Computed values

Crystal	Space group	Functional	Result
monoclinic NiAl$_2$TeO$_6$	C2/c	r2SCAN+U	occupation n_3d per Ni atom 8.2; mean energy of the filled nickel 3d states measured from the valence band edge -3.04 eV; occupation n_3p per Al atom 0.7; mean energy of the filled aluminum 3p states measured from the valence band edge -4.13 eV; occupation n_5s per Te atom 1.5; mean energy of the filled tellurium 5s states measured from the valence band edge -8.46 eV
Rb2Zr6O13	C2/m	DFT-r2SCAN	occupation n_4p per Rb atom 6.0; mean energy of the filled rubidium 4p states measured from the valence band edge -8.55 eV; occupation n_4d per Zr atom 1.8; mean energy of the filled zirconium 4d states measured from the valence band edge -2.60 eV; occupation n_2p per O atom 4.9; mean energy of the filled oxygen 2p states measured from the valence band edge -1.68 eV
tetragonal Nb$_5$AlAs$_2$	I4/mcm	DFT-r2SCAN	occupation n_4p per As atom 3.5; band center ε_4p − E$_F$ of occupied As states -4.67 eV
orthorhombic Y$_3$PdPt$_2$InSn$_2$	Amm2	DFT-r2SCAN	occupation n_5p per Sn atom 2.9; band center ε_5p − E$_F$ of occupied Sn states -3.04 eV
Ca5Po4Se	Immm	r2SCAN+rVV10	occupation n_6p per Po atom 5.4; mean energy of the filled polonium 6p states measured from the valence band edge -1.80 eV; occupation n_4p per Se atom 5.4; mean energy of the filled selenium 4p states measured from the valence band edge -2.37 eV
monoclinic C$_{14}$H$_{14}$CoO$_7$	C2/c	r2SCAN+rVV10	occupation n_2p per O atom 4.9; mean energy of the filled oxygen 2p states measured from the valence band edge -5.34 eV
tetragonal Y$_2$Rh$_3$CuGe$_4$	P$\bar{4}$m2	DFT-r2SCAN	occupation n_4d per Y atom 2.0; band center ε_4d − E$_F$ of occupied Y states -2.51 eV; occupation n_4d per Rh atom 8.4; band center ε_4d − E$_F$ of occupied Rh states -2.87 eV; occupation n_3d per Cu atom 9.7; band center ε_3d − E$_F$ of occupied Cu states -3.39 eV
tetragonal Ti$_2$MoIr	P4/mmm	DFT-r2SCAN	occupation n_3d per Ti atom 2.8; band center ε_3d − E$_F$ of occupied Ti states -2.04 eV; occupation n_4d per Mo atom 5.5; band center ε_4d − E$_F$ of occupied Mo states -1.78 eV; occupation n_5d per Ir atom 7.9; band center ε_5d − E$_F$ of occupied Ir states -3.50 eV